DFT results

According to r2SCAN meta-GGA, Co_Ir at the Σ3 (111)[1-10] STGB in CsCl-type IrAl (substitutional at the most open Ir site, one solute per 0.62 nm²) (remark: not checked against measurements) has an E_seg relative to a substitutional site in bulk IrAl (negative if bound) of 0.35 eV.